Task: estimate the HSE06 on r²SCAN geometries result for cleavage through a sheet of P on Si sites in the (111) plane of Si (Fd-3m) (1.95 P per nm² or 1 per 4 primitive cells of the plane, neutral cell, cut between atomic planes 2.36 Å apart) (remark: not checked against measurements; may depend on the slab's thickness; less certain, as the guest may lift the face's reconstruction).
Answer: segregation energy per P atom from the bulk to the relaxed fracture surface (negative for an embrittler) -1.50 eV, relative shift of the relaxed separation work from the pure-crystal value -15.4 % and relaxed work of separation W_sep (both surfaces combined) 2.59 J/m²